We ran r2SCAN on tantalum-site calcium (CaTa) in Ba₂LaTaO₆ [R-3] (site fraction 1/4) and found that its computed widest gap near the Fermi level is 3.485 eV and its computed gap between filled and empty levels is 0.161 eV.